## ZrTiPb2O6 [Amm2, no. 38]
MACE-MPA-0 (machine-learned potential) results
remark: doubtful: it relaxed to a cell whose proportions differ from the given one's by over 8%; without LO-TO splitting
ω_max(Γ): 786 cm⁻¹